DFT results

ordered CdSe0.6Te0.4 (Imm2, no. 44) by r2SCAN meta-GGA => effective mass of electrons 0.09 m₀
ZrTi2Nb6 (C2/m), (001) surface, 14.0 Å film by DFT (PBEsol) => work function Φ 4.53 eV
MoWGe2Si2 (Amm2, no. 38) by r2SCAN meta-GGA => average distance d_avg from Mo to the 10 nearest atoms 2.660 angstrom
PtIn5 (I4/mcm), (110) surface, 10.5 Å film by optPBE-vdW (remark: doubtful: it includes the strain energy of another functional's geometry) => γ_surf 0.52 J m⁻²
LaRuIrB2 (I-4m2, no. 119), (1 0 0) surface plane, film thickness 3.9 Å by HSE06 hybrid DFT (remark: doubtful: it includes the strain energy of another functional's geometry) => γ_surf 2.15 J m⁻²
IrNiCu2Al4 (Cmm2, no. 35), neutral Ir on the Cu site, supercell size: 32 atoms, reference: pure elements by MS-PBEl (remark: doubtful: it includes the strain energy of another functional's geometry) => formation energy -1.26 eV
CuCoS2 (R-3m), (11-20) surface, 14.9 Å film by r2SCAN+rVV10 => valence band maximum below the vacuum level 5.61 eV
RbAgH2Br4 (I222), Cl substituting for Br, 1 in 16 by HSE06 hybrid DFT => calculated largest energy gap near the Fermi level 4.257 eV, calculated ε(lowest unoccupied) − ε(highest occupied) 4.257 eV
Y2Au3Ga4Al (C222), Hf substituting for Y, 1 in 6 by r2SCAN meta-GGA => substitution energy E_sub 1.95 eV
BaMgAg (Pnma, no. 62) by HSE06 hybrid DFT => DOS near E_F (about ±0.4 eV) 0.617 states/eV per atom
Pt5Ge2 (C2/c, no. 15) by PET-MAD-S 1.6 (machine-learned potential) (remark: doubtful) => cell volume per atom 16.0 Å³ per atom
TaO2F (Imma, no. 74), substitutional Hf on the Ta site, sublattice concentration 1/8 by r2SCAN meta-GGA (remark: doubtful) => substitution energy E_sub 0.99 eV